DFT results

[PET-OMat-S (machine-learned potential)] orthorhombic Ti2NbN3 in Immm, under uniaxial strain of +1.5% in the [100] direction, other dimensions fixed: strain-induced change in total energy = 3.099 meV per atom, uniaxial stress (tension positive) = 6.418 GPa
[SevenNet-0 (machine-learned potential)] orthorhombic TaNbO5 in Pmn21, biaxially strained by -1.5% in the (001) plane: strain-induced change in total energy = 4.949 meV per atom, average in-plane normal stress (+ tensile, − compressive) = -3.782 GPa
[rigid-ion Morse (force field)] Ruddlesden–Popper Sr3Ti2O7 in I4/mmm, -2.4% uniaxial strain along [110]: strain-induced change in total energy = 5.300 meV per atom, uniaxial stress (tension positive) = -5.487 GPa
[PBE+D3(BJ)] monoclinic Hf3ZrSe8 in C2/m, biaxially strained by -2.4% in the (100) plane: strain-induced change in total energy = 12.65 meV per atom, average in-plane normal stress (+ tensile, − compressive) = -3.416 GPa
[SevenNet-0 (machine-learned potential)] orthorhombic Ba2SrTi3O9 in Pmm2, shear strain of +3% between the [100] and [001] directions (remark: doubtful: the cells may differ in a second way, such as a distortion that only some of them made, so their differences needn't come from the stated change): strain-induced change in total energy = 2.511 meV per atom, shear stress τ = 2.245 GPa
[PBE] rhombohedral Cd2SeTe in R3m, biaxially strained by -3% in the (0001) plane: strain-induced change in total energy = 14.41 meV per atom, average in-plane normal stress (+ tensile, − compressive) = -2.248 GPa
[PET-MAD-S 1.6 (machine-learned potential)] W2MoO9 in Cmmm, -1% biaxial strain in the (010) plane: strain-induced change in total energy = 4.426 meV per atom, average in-plane normal stress (+ tensile, − compressive) = -4.798 GPa
[PET-OMat-S+D3(BJ) (machine-learned potential)] WMoS2Se2 in P3m1, +2% biaxial strain in the (0001) plane: strain-induced change in total energy = 11.04 meV per atom, average in-plane normal stress (+ tensile, − compressive) = 4.642 GPa